Calculated properties

## CaNiGa<sub>2</sub> [#63], (110) facet, 3.7 Å thick layer
SevenNet-l3i5 (machine-learned potential) results
surface energy: 0.80 J/m²

## antifluorite lithium sulfide, (110) facet, 4.0 Å thick layer
vdW-DF results
remark: doubtful: it includes the strain energy of another functional's geometry
surface energy: 0.64 J/m²

## Ba3GeO [Pnma], (100) surface, 3.8 Å film
DFT-PBEsol results
surface energy: 0.54 J/m²

## NbMo [#221], (110) facet, 6.8 Å thick layer
WC results
remark: doubtful: it includes the strain energy of another functional's geometry
surface energy: 3.03 J/m²

## Ca2Ge3O8 [C2/m], (110) surface, 5.1 Å film
SevenNet-l3i5 (machine-learned potential) results
surface energy: 0.72 J/m²

## Ag<sub>7</sub>Cu<sub>2</sub> [#12], (100) facet, 4.3 Å thick layer
DFT-r2SCAN results
surface energy: 1.15 J/m²

## MgTiAu<sub>4</sub> [#123], (110) facet, 7.2 Å thick layer
r2SCAN+SOC results
remark: doubtful: it includes the strain energy of another functional's geometry
surface energy: 1.12 J/m²

## Sc<sub>2</sub>GeTe [#160], (11-20) facet, 7.9 Å thick layer
DFT-PBEsol results
surface energy: 1.17 J/m²

## La<sub>2</sub>Ni<sub>2</sub>AsP [#187], (11-20) facet, 4.1 Å thick layer
GAM results
remark: doubtful: it includes the strain energy of another functional's geometry
surface energy: 0.88 J/m²

## PaCl4 [I41/amd], (001) surface, 13.1 Å film
PET-OMat-S (machine-learned potential) results
surface energy: 0.06 J/m²

## TiSiC<sub>2</sub> [#26], (110) facet, 11.4 Å thick layer
DFT-HSE06 results
surface energy: 1.95 J/m²

## Sc5Ir4Ga [P4/mmm], (110) surface, 4.5 Å film
r2SCAN+SOC results
remark: doubtful: it includes the strain energy of another functional's geometry
surface energy: 1.63 J/m²

## ordered BaSe<sub>0.5</sub>Te<sub>0.5</sub> [#59], (010) facet, 10.2 Å thick layer
SevenNet-0 (machine-learned potential) results
surface energy: 0.20 J/m²

## NbWMo<sub>2</sub> [#216], (110) facet, 4.5 Å thick layer
DFT-HSE06 results
remark: doubtful: it includes the strain energy of another functional's geometry
surface energy: 3.11 J/m²

## Sr<sub>2</sub>SiO<sub>4</sub> (strontium orthosilicate) [#70], (010) facet, 10.2 Å thick layer
HISS results
remark: doubtful: it includes the strain energy of another functional's geometry
surface energy: 1.15 J/m²

## ScPd<sub>2</sub>Ga [#194], (11-20) facet, 10.6 Å thick layer
r2SCAN+D3(BJ) results
surface energy: 1.79 J/m²

## Ti<sub>5</sub>Zn<sub>4</sub>Al [#123], (110) facet, 7.9 Å thick layer
DFT-HSE06 results
remark: doubtful: it includes the strain energy of another functional's geometry
surface energy: 1.76 J/m²

## FePdP [#129], (100) facet, 7.2 Å thick layer
DFT-HSE06 results
remark: doubtful: it includes the strain energy of another functional's geometry
surface energy: 0.04 J/m²

## La<sub>3</sub>AuZn<sub>2</sub> [#123], (110) facet, 7.9 Å thick layer
DFT-r2SCAN results
surface energy: 0.89 J/m²

## Rb<sub>2</sub>PdF<sub>3</sub>Br [#38], (110) facet, 9.0 Å thick layer
HISS results
remark: doubtful: it includes the strain energy of another functional's geometry
surface energy: 0.22 J/m²

## AuAgCuIn [#156], (11-20) facet, 7.5 Å thick layer
DFT-HSE06 results
remark: doubtful: it includes the strain energy of another functional's geometry
surface energy: 0.59 J/m²

## Ni<sub>2</sub>AgSn<sub>4</sub> [#166], (0001) facet, 8.8 Å thick layer
DFT-r2SCAN results
surface energy: 0.88 J/m²

## SrNiIn4 [Cmcm], (110) surface, 4.3 Å film
DFT-HSE06 results
remark: doubtful: it includes the strain energy of another functional's geometry
surface energy: 0.82 J/m²

## Zr<sub>5</sub>NO<sub>2</sub> [#15], (100) facet, 10.1 Å thick layer
MACE-MPA-0 (machine-learned potential) results
surface energy: 1.75 J/m²

## HfRuPtSi2 [I-4m2], (100) surface, 5.9 Å film
DFT-HSE06 results
remark: doubtful: it includes the strain energy of another functional's geometry
surface energy: 2.33 J/m²

## La<sub>6</sub>RhCo<sub>2</sub> [#162], (11-20) facet, 3.5 Å thick layer
r2SCAN+rVV10 results
surface energy: 0.99 J/m²

## UAsTe [P4/nmm], (100) surface, 10.2 Å film
PBEsol+SOC results
surface energy: 1.10 J/m²

## Cd<sub>2</sub>SnGeAs<sub>4</sub> [#121], (100) facet, 5.9 Å thick layer
DFT (LDA) results
remark: doubtful: it includes the strain energy of another functional's geometry
surface energy: 0.68 J/m²

## Cs<sub>2</sub>NbSeCl<sub>5</sub> [#107], (100) facet, 3.6 Å thick layer
DFT (LDA) results
remark: doubtful: it includes the strain energy of another functional's geometry
surface energy: 0.15 J/m²

## PtNiSi [#129], (100) facet, 12.4 Å thick layer
DFT (LDA) results
remark: doubtful: it includes the strain energy of another functional's geometry
surface energy: 2.21 J/m²

## YTi<sub>2</sub>Rh<sub>3</sub> [#123], (101) facet, 8.8 Å thick layer
DFT-HSE06 results
remark: doubtful: it includes the strain energy of another functional's geometry
surface energy: 2.06 J/m²

## Ta<sub>4</sub>Ga<sub>2</sub>N [#55], (100) facet, 3.6 Å thick layer
DFT-HSE06 results
remark: doubtful: it includes the strain energy of another functional's geometry
surface energy: 2.62 J/m²